First-principles data

At the HSE06 ΔSCF on r2SCAN+rVV10 geometries level, a Cl atom (bonded to Ta, and to Zn of the surface) of intact adsorbed TaCl5 on amorphous InGaZnO4 with 6.9 OH per nm² (coverage 0.86 per nm²) (remark: not checked against measurements; one small patch, and a learned potential made the glass; the surface is metastable, as it has a lower form; at best metastable, as a reacted form is lower; a bond of the surface opens) shows a ΔBE(Cl 2p3/2) vs. Cl bonded to Ta at 2.32 Å in TaCl$_{5}$(g) of -1.83 eV.